HfNb5N6 (space group C2/m) / r²SCAN / cell parameter a 16.14 Å / unit-cell edge length b 3.098 Å / unit-cell edge length c 5.522 Å / mass density 9.228 g/cm3 / ⟨dNN⟩ 2.184 Å / conventional-cell β 108.6 °
ZnHgSe2 (space group R3m), (0001) in-plane biaxial strain of +2% / PBEsol / wavenumber of the lowest-lying optical phonon at the Brillouin zone centre (negative if imaginary) 32.01 cm^-1
zirconium diselenide (space group P-3m1) / MACE-MPA-0+D3(BJ) (machine-learned potential) / elastic constant C44 10.45 GPa / Poisson's ratio (Hill) 0.192
IrMn3P (space group P-4m2) / PBE / net magnetization 0.00 Bohr magnetons per atom
InAlAsSb (space group P3m1) / LDA (remark: doubtful: so small a gap may close between the k-points) / theoretical E_gap 0.04 eV
PbZnSeTe (space group R3m) / r²SCAN / atomic volume 33.9 Å³/atom
Ti3HfO8 (space group C222) / LDA / cell parameter a 5.360 Å / unit-cell edge length b 9.754 Å / unit-cell edge length c 5.366 Å / mass density 5.328 g/cm3 / ⟨dNN⟩ 1.923 Å / shortest Ti–neighbor distance in the first coordination shell 1.896 Å
Si9C (space group Imm2) / PBEsol / electronic density of states near the Fermi level (within about 0.2 eV) 0.040 states/eV per atom